Computed values

rock-salt BaO (Fm-3m) | diffusion Monte Carlo on cohesion (with LDA's fixed nodes) | diffusion Monte Carlo cohesive energy: 5.043 eV per atom; vs measured: cohesive energy 235 kcal/mol (rock salt)
rhombohedral strontium silicofluoride (R-3m) | diffusion Monte Carlo on cohesion (with LDA's fixed nodes) | diffusion Monte Carlo cohesive energy: 5.32 eV per atom
PbCl2-type barium dibromide | diffusion Monte Carlo on cohesion (with LDA's fixed nodes) | diffusion Monte Carlo cohesive energy: 4.24 eV per atom; vs measured: cohesive energy 4.04 eV per atom (heats of formation)
CaMg3O4 (Cmmm) | diffusion Monte Carlo on cohesion (with LDA's fixed nodes) | diffusion Monte Carlo cohesive energy: 5.14 eV per atom
trigonal calcium beryllium arsenide CaBe2As2 (P-3m1) | diffusion Monte Carlo on cohesion (with LDA's fixed nodes) | diffusion Monte Carlo cohesive energy: 3.58 eV per atom
MgAl2SiN4 (I-42m) | diffusion Monte Carlo on cohesion (with LDA's fixed nodes) | diffusion Monte Carlo cohesive energy: 5.54 eV per atom
trigonal Sr2SF2 (P-3m1) | diffusion Monte Carlo on cohesion (with LDA's fixed nodes) | diffusion Monte Carlo cohesive energy: 5.18 eV per atom
wurtzite magnesium telluride | diffusion Monte Carlo on cohesion (with LDA's fixed nodes) | diffusion Monte Carlo cohesive energy: 3.09 eV per atom; vs measured: MgTe (phase not stated): cohesive energy 2.86 eV per atom (heats of formation)
triclinic LiC5H3O4N2·H2O (P1) | diffusion Monte Carlo on cohesion (with LDA's fixed nodes) | diffusion Monte Carlo cohesive energy: 4.98 eV per atom
NaCaCl3 (R-3) | diffusion Monte Carlo on cohesion (with LDA's fixed nodes) | diffusion Monte Carlo cohesive energy: 3.87 eV per atom
orthorhombic silicon(IV) sulfide (Ibam) | diffusion Monte Carlo on cohesion (with LDA's fixed nodes) | diffusion Monte Carlo cohesive energy: 4.32 eV per atom; vs measured: cohesive energy 4.21 eV per atom (heats of formation)
monoclinic Mg6SeS5 (C2/m) | diffusion Monte Carlo on cohesion (with LDA's fixed nodes) | diffusion Monte Carlo cohesive energy: 3.90 eV per atom
tetragonal ordered BeTe0.5Se0.5 (I-42d) | diffusion Monte Carlo on cohesion (with LDA's fixed nodes) | diffusion Monte Carlo cohesive energy: 3.69 eV per atom
orthorhombic ordered MgSe0.8S0.2 (Immm) | diffusion Monte Carlo on cohesion (with LDA's fixed nodes) | diffusion Monte Carlo cohesive energy: 3.65 eV per atom
monoclinic magnesium beryllium selenide MgBe2Se3 (Cc) | diffusion Monte Carlo on cohesion (with LDA's fixed nodes) | diffusion Monte Carlo cohesive energy: 3.80 eV per atom
TeSeO4 (Ima2) | diffusion Monte Carlo on cohesion (with LDA's fixed nodes) | diffusion Monte Carlo cohesive energy: 3.43 eV per atom
olivine-type magnesium thioaluminate | diffusion Monte Carlo on cohesion (with LDA's fixed nodes) | diffusion Monte Carlo cohesive energy: 4.34 eV per atom
γ-lithium aluminium oxide | diffusion Monte Carlo on cohesion (with LDA's fixed nodes) | diffusion Monte Carlo cohesive energy: 5.68 eV per atom
Y2Se3 (Fddd) | diffusion Monte Carlo on cohesion (with LDA's fixed nodes) | diffusion Monte Carlo cohesive energy: 5.57 eV per atom
trigonal Ca6N3H2Br (P-3m1) | diffusion Monte Carlo on cohesion (with LDA's fixed nodes) | diffusion Monte Carlo cohesive energy: 3.74 eV per atom
trigonal lead magnesium chloride PbMg2Cl6 (P-31m) | diffusion Monte Carlo on cohesion (with LDA's fixed nodes) | diffusion Monte Carlo cohesive energy: 3.47 eV per atom
rock-salt SrS (Fm-3m) | diffusion Monte Carlo on cohesion (with LDA's fixed nodes) | diffusion Monte Carlo cohesive energy: 4.78 eV per atom; vs measured: cohesive energy 213.7 kcal/mol, or 4.633 eV per atom (rock salt)
rhombohedral magnesium orthotellurate (R-3) | diffusion Monte Carlo on cohesion (with LDA's fixed nodes) | diffusion Monte Carlo cohesive energy: 4.58 eV per atom
CdSc2O4 (Fd-3m) | diffusion Monte Carlo on cohesion (with LDA's fixed nodes) | diffusion Monte Carlo cohesive energy: 5.95 eV per atom
tetragonal Li2CaSiSe4 (I-42m) | diffusion Monte Carlo on cohesion (with LDA's fixed nodes) | diffusion Monte Carlo cohesive energy: 3.88 eV per atom
antifluorite dipotassium monoxide | diffusion Monte Carlo on cohesion (with LDA's fixed nodes) | diffusion Monte Carlo cohesive energy: 2.72 eV per atom; vs measured: cohesive energy 188.8 kcal/mol (experimental atomization energy per formula unit)
O3-NaScO2 (R-3m) | diffusion Monte Carlo on cohesion (with LDA's fixed nodes) | diffusion Monte Carlo cohesive energy: 5.80 eV per atom
monoclinic NaSrPS4 (P2_1/m) | diffusion Monte Carlo on cohesion (with LDA's fixed nodes) | diffusion Monte Carlo cohesive energy: 3.79 eV per atom
orthorhombic barium bromide iodide (Pnma) | diffusion Monte Carlo on cohesion (with LDA's fixed nodes) | diffusion Monte Carlo cohesive energy: 4.07 eV per atom
rhombohedral dicalcium nitride hydride (R-3m) | diffusion Monte Carlo on cohesion (with LDA's fixed nodes) | diffusion Monte Carlo cohesive energy: 3.62 eV per atom
triclinic K2NaH2IO6·4H2O (P-1) | diffusion Monte Carlo on cohesion (with LDA's fixed nodes) | diffusion Monte Carlo cohesive energy: 3.45 eV per atom
NaBr (P63/mmc) | diffusion Monte Carlo on cohesion (with LDA's fixed nodes) | diffusion Monte Carlo cohesive energy: 3.06 eV per atom; vs measured: NaBr (Fm-3m): cohesive energy 138.6 kcal/mol